PBEsol on HSE06 geometries gives a Si dangling bond (backed by three Si) (charge 0; spin moment 1 μB; 0.7 Å into the Si from the Si/SiO2 interface at the channel's lower face; nearest its centre are Si at 0.0 Å, Si at 2.3 Å and Si at 2.3 Å) in a stack of Al-doped HfO2/SiO2 on Si(001) (remark: atoms' shifts narrowly missed their lab check; one small model of the interface) an initial-state Si 2p binding-energy shift caused by the defect (one atom 3.7 Å from the defect's centre) of 0.00 eV, an initial-state Si 2p binding-energy shift caused by the defect (mean over 2 atoms 3.8 Å from the defect's centre) of 0.01 eV, an initial-state Si 2p binding-energy shift caused by the defect (one atom 3.9 Å from the defect's centre) of 0.00 eV, an initial-state Si 2p binding-energy shift caused by the defect (mean over 2 atoms 4.0 Å from the defect's centre) of 0.01 eV and an initial-state O 1s binding-energy shift caused by the defect (one atom 4.0 Å from the defect's centre) of 0.00 eV.